Formula	Symmetry	System	Theory	Remark	Result
iron monoaluminide	Imma	(110) surface plane, t_film = 9.6 Å	r²SCAN	-	avg. NN distance rNN 2.482 Å; distance between the top and bottom atomic planes of the slab 8.725 Å; minimum atomic pair distance r_min 2.397 Å
Al5P3As2	-	(010) film, about 8 Å thick ({110} on the underlying cubic axes), with Sb for the outermost As	PBEsol	-	avg. NN distance rNN 2.370 Å; vertical height h between the lowest and highest atoms 7.035 Å; shortest interatomic distance between a substituted site and the remainder of the film 2.607 Å
TiCoAl2	R3m	(11-20) surface plane, t_film = 5.7 Å	r²SCAN	-	avg. NN distance rNN 2.391 Å; distance between the top and bottom atomic planes of the slab 4.440 Å; minimum atomic pair distance r_min 2.216 Å
CaScPt2Al	I-4m2	(100) surface plane, t_film = 8.3 Å	r²SCAN	-	avg. NN distance rNN 2.621 Å; distance between the top and bottom atomic planes of the slab 6.560 Å; minimum atomic pair distance r_min 2.454 Å
MgCu5	C2/m	(100) surface plane, t_film = 3.9 Å	r²SCAN	-	avg. NN distance rNN 2.481 Å; distance between the top and bottom atomic planes of the slab 2.441 Å; minimum atomic pair distance r_min 2.441 Å
Ti5CuAl4	P4/mmm	(101) surface, 5.5 Å film	PBEsol	-	avg. NN distance rNN 2.679 Å; distance between the top and bottom atomic planes of the slab 5.341 Å; minimum atomic pair distance r_min 2.582 Å
CaCdI4	C2/m	2D sheet, 1L	HSE06+D3	-	avg. NN distance rNN 3.045 Å; vertical height h between the lowest and highest atoms 3.545 Å; cell length a 4.380 Å; unit cell dimension b 7.618 Å
ScRh3	Pm-3m	(311) surface plane, t_film = 3.5 Å	r²SCAN	-	avg. NN distance rNN 2.576 Å; distance between the top and bottom atomic planes of the slab 2.381 Å; minimum atomic pair distance r_min 2.548 Å
HgF2	Fm-3m	(110) surface, 3.9 Å film	HSE06	-	avg. NN distance rNN 2.310 Å; distance between the top and bottom atomic planes of the slab 2.069 Å; minimum atomic pair distance r_min 2.310 Å
Ti5Mn4Fe	P4/mmm	(101) surface plane, t_film = 5.8 Å	r²SCAN	doubtful	avg. NN distance rNN 2.560 Å; distance between the top and bottom atomic planes of the slab 5.802 Å; minimum atomic pair distance r_min 2.475 Å
V2W5	C2/m	(001) surface plane, t_film = 6.9 Å	r²SCAN	-	avg. NN distance rNN 2.559 Å; distance between the top and bottom atomic planes of the slab 5.567 Å; minimum atomic pair distance r_min 2.520 Å
TiCoNi2Al2	-	(010) slab, around 12 Å in thickness, indices relative to the ordered structure's axes, outermost Al exchanged for Cu	PBEsol	-	avg. NN distance rNN 2.419 Å; vertical height h between the lowest and highest atoms 10.10 Å; shortest interatomic distance between a substituted site and the remainder of the film 2.488 Å
Sb2SeTe2	C2/m	2D sheet, 1L	rev-vdW-DF2	-	avg. NN distance rNN 2.919 Å; vertical height h between the lowest and highest atoms 7.607 Å; cell length a 4.194 Å; unit cell dimension b 7.260 Å
CaCu2As2	P4/nmm	(100) surface plane, t_film = 6.2 Å	r²SCAN	-	avg. NN distance rNN 2.550 Å; distance between the top and bottom atomic planes of the slab 4.658 Å; minimum atomic pair distance r_min 2.386 Å
Ta4WSe10	Cm	2D sheet, 2L	r²SCAN+D3(BJ)	-	avg. NN distance rNN 2.569 Å; vertical height h between the lowest and highest atoms 9.881 Å; average layer-to-layer distance 6.456 Å
TaNb11	Immm	(001) surface plane, t_film = 9.8 Å	r²SCAN	-	avg. NN distance rNN 2.777 Å; distance between the top and bottom atomic planes of the slab 7.937 Å; minimum atomic pair distance r_min 2.744 Å
Zr6AlAs2	P-62m	(10-10) surface plane, t_film = 12.7 Å	r²SCAN	-	avg. NN distance rNN 2.775 Å; distance between the top and bottom atomic planes of the slab 11.01 Å; minimum atomic pair distance r_min 2.713 Å
Ga4BP5	R3m	(11-20) surface plane, t_film = 7.4 Å	HSE06	-	avg. NN distance rNN 2.213 Å; distance between the top and bottom atomic planes of the slab 6.311 Å; minimum atomic pair distance r_min 1.915 Å
Mg5Pd4Ni	P4/mmm	(110) surface plane, t_film = 8.5 Å	r²SCAN	-	avg. NN distance rNN 2.646 Å; distance between the top and bottom atomic planes of the slab 6.776 Å; minimum atomic pair distance r_min 2.480 Å
BiGaSe3	P2_1/m	(010) surface plane, t_film = 11.7 Å	PBEsol	-	avg. NN distance rNN 2.525 Å; distance between the top and bottom atomic planes of the slab 10.80 Å; minimum atomic pair distance r_min 2.371 Å
FeCo5	P-62m	(10-10) surface, 3.7 Å film	PBEsol	-	avg. NN distance rNN 2.330 Å; distance between the top and bottom atomic planes of the slab 2.320 Å; minimum atomic pair distance r_min 2.306 Å
MnPd4	I4/m	(001) surface plane, t_film = 5.9 Å	PBEsol	not the ground state	avg. NN distance rNN 2.685 Å; distance between the top and bottom atomic planes of the slab 3.854 Å; minimum atomic pair distance r_min 2.647 Å
Ir2RhAl8	Immm	(001) surface, 17.1 Å film	r²SCAN	-	avg. NN distance rNN 2.541 Å; distance between the top and bottom atomic planes of the slab 15.33 Å; minimum atomic pair distance r_min 2.418 Å
InGaSe3	P2_1/m	2D sheet, 4L	rVV10	-	avg. NN distance rNN 2.518 Å; vertical height h between the lowest and highest atoms 18.18 Å; average layer-to-layer distance 5.068 Å